At the r2SCAN meta-GGA level, Rb$_{2}$Cm$_{3}$O$_{6}$ (C2/m, monoclinic) shows a DFT+SOC formation energy of -2.788 eV/atom and a Fermi-level density of states g(E$_{F}$) in the presence of SOC of 0.75 per eV per atom.
According to r2SCAN meta-GGA, CmPtP (P-6m2, hexagonal) has a DFT+SOC formation energy of -1.368 eV/atom and a Fermi-level density of states g(E$_{F}$) in the presence of SOC of 0.29 per eV per atom.
At the r2SCAN meta-GGA level, Cm4NiRh3 (Pmm2) shows a DFT+SOC formation energy of -0.683 eV/atom and a Fermi-level density of states g(E$_{F}$) in the presence of SOC of 0.46 per eV per atom.
According to r2SCAN meta-GGA, Na$_{3}$CmF$_{8}$ (I4/mmm, tetragonal) has a DFT+SOC formation energy of -3.028 eV/atom and a Fermi-level density of states g(E$_{F}$) in the presence of SOC of 0.35 per eV per atom.
At the r2SCAN+rVV10 level, Cm$_{2}$SiI$_{2}$ (P-3m1, trigonal) shows a DFT+SOC formation energy of -1.155 eV/atom and a Fermi-level density of states g(E$_{F}$) in the presence of SOC of 0.13 per eV per atom.